Crystal	Space group	Case	Method	Remark	Result
CaGaGe	P6_3/mmc	-	r²SCAN+rVV10	-	elastic shear modulus 39 GPa; elastic modulus 95 GPa
Cd2TeO5	C2/c	-	r²SCAN	-	net spin moment 0.00 μB per atom
SrGeSe2	P21/c	(010) surface	r²SCAN	-	VBM depth below vacuum 4.41 eV
Mn3WO6	R-3	-	r²SCAN+U	-	energy cost of the most favourable interchange of two atoms of different species 1.98 eV
β-silver(I) selenide(101) surface	-	-	r²SCAN	-	r2SCAN molecular adsorption energy of H2O -0.50 eV
RbTlSe3	P2_1/c	-	r²SCANh	-	atomic volume 36.6 Å3/atom
MnZn15Ge16P32	I-4	-	r²SCAN	-	formation energy per atom -0.28 eV per atom
ordered Sc0.5Al0.5N	Pna2_1	-	r²SCAN	-	atomic volume 12.1 Å3/atom
HfTaB3	Cmcm	-	r²SCAN	-	atomic volume 10.4 Å3/atom
La4Co3FeO12	P-1	-	r²SCAN+U	-	atomic volume 11.6 Å3/atom
Ba3Nb2S7	I4/mmm	-	r²SCAN+rVV10	-	net spin moment 0.00 μB per atom
Mn5Fe(010) surface	Cmmm	-	r²SCAN	on (010), nearest to Mn	r2SCAN activation energy for dissociation of adsorbed H2O 0.39 eV; r2SCAN TS energy for H2O dissociation relative to the gas-phase molecule and clean surface -0.027 eV
YCr2Al20	Fd-3m	-	r²SCAN	-	highest magnetic moment on any atom 1.74 Bohr magnetons; μ_0M_s 0.10 T; Fermi-level spin polarization magnitude 2 %; energy change from FM to the most stable non-FM ordering 44 meV per magnetic atom
La4NiSi5O18	P1	-	r²SCAN0	the magnetic order is undecided	net spin moment 0.07 μB per atom
cesium tungstate (Cs2WO4)	Pnma	(010) slab	r²SCAN+rVV10	-	γ_surf 0.33 J/m2
NaLa16Cu15Sb32	I-42m	-	r²SCAN+rVV10	-	bulk elastic modulus 72 GPa